Calculated properties

* Zn5Cu2La in Immm: r2SCAN bandwidth of hyperbolic dispersion 0.00 eV, average interband ε₂ between 800 and 2500 nm 49
* K2GeOS2 in C2/m: r2SCAN+rVV10 m_h* (4° from c*) 1.9 m0, hole effective mass along [010] 2.4 m0, m* of holes at 4° from the a-axis 14 m0
* HgK2CsBr5 in Immm: HSE06 calculated smallest direct band-gap energy E_g,dir 2.64 eV, calculated band-gap energy (incl. SOC) 2.37 eV, calculated lowest direct bandgap including spin-orbit interaction 2.62 eV
* CaRb2I2Br2 in I4/mmm: r2SCAN+rVV10 conduction-band effective mass 0.38 m0